First-principles data

O⁻ formation from gaseous SiOI$_2$ by electron-induced ion-pair dissociation, leaving SiI$_2$⁺ | r2SCAN-D4//ωB97X-D3(BJ) (remark: not checked against measurements) | minimum energy thermochemically required for the reaction at 0 K 12.61 eV
P42/nmc tetragonal ZrO$_2$, Gd on 6.25% of cation sites, compensating O vacancies on 1.56% of O sites, Zr$_{30}$Gd$_2$O$_{63}$ SQS supercell, one configuration, matched to the polar phase's (111) plane at +3% biaxial strain, own lowest-energy orientation | DFT-PBEsol (remark: not checked against measurements; the tetragonal cell is distorted, and is tetragonal only on average) | mean electronic dielectric constant 5.38
Al(C$_2$H$_5$)$_3$Cl* fragmentation step giving Al(C$_2$H$_5$)$_2$Cl* + C$_2$H$_5$* on a RhAl(110) slab with an Al/Rh mixed termination | harmonic transition-state theory on RPBE//rev-vdW-DF2 | log10 of the forward rate constant in s⁻¹ at 200 °C 8.5 | log10 of the forward rate constant in s⁻¹ at 300 °C 9.1 | log10 of the forward rate constant in s⁻¹ at 400 °C 9.6 | log10 of the site-normalized backward rate constant in s⁻¹ at unit coverages, 300 °C 4.1
otherwise H-covered 4H-SiC(0001) with bilayer steps, reaction SiH2(g) + CH3* → CH2(SiH3)* (insertion in a surface bond) at a surface C atom at a step's edge, a neighbouring C bears H, 2.62 nm² cell | transition-state theory on HSE06-D3(BJ)//r2SCAN+rVV10 (remark: not checked against measurements) | log10 of the surface reaction rate constant in s⁻¹, starting from the adsorbed state, at 1100 °C 7.9 | log10 of the surface reaction rate constant in s⁻¹, starting from the adsorbed state, at 1350 °C 8.6 | log10 of the surface reaction rate constant in s⁻¹, starting from the adsorbed state, at 1600 °C 9.1
MoF adsorbed on F-precovered Mo(110) with 3.6 F atoms per nm², A = 1.12 nm² | RPBE//rev-vdW-DF2 (remark: the same calculation in rev-vdW-DF2 missed its lab check on clean surfaces) | formation energy E$_f$ with respect to solid molybdenum and gaseous HF and H$_2$ -0.34 eV | ΔΔE_ads vs. clean surface (positive = weaker binding) 0.00 eV
gas-phase reaction Si(NMe2)3(OMe) → Si(NMe2)2(OMe) + NMe2 | PBE0-D3(BJ) (remark: not checked against measurements) | ΔH$_{diss}$(298 K) of the bond 396.4 kJ mol⁻¹ | entropy of reaction at 298 K and 1 bar 210 J/(mol K)
diamond cubic Si (Fd-3m, cubic), Pt–O defect pair ($\mathrm{Pt_{Si}}$–$\mathrm{O_{i}}$), charge +1, spin 1/2, about Cs symmetry, nucleus: Pt with 4 Si at 2.33 to 2.37 Å, part of the defect and with the most spin | DD-PBE0 on HSE06 geometries (remark: probably depends on the cell's size) | N↑ − N↓ in the atom's Voronoi cell 0.142 electrons
underdense amorphous InGaZnO$_4$ of density 5.53 g/cm³, O atom (bonded to 4 In; to 3 In and 1 Ga without the defect; 2.97 Å from the defect) at interstitial H (charge -1; as H on metal; nearest metals In at 1.7 Å, Zn at 2.7 Å, In at 2.7 Å, Zn at 3.9 Å and Ga at 3.9 Å) | DFT-r2SCAN (remark: not checked against measurements; a learned potential made the glass; usually not the lowest form at this charge; includes a lasting rearrangement of the glass; without the cell's charged background, about 0.2 eV higher per unit of positive charge; with the core hole its sign may differ) | ΔE$_B$(O 1s, initial state) with respect to the pristine-film O average -0.26 eV | defect-induced initial-state shift in the O 1s binding energy of the same atom 0.14 eV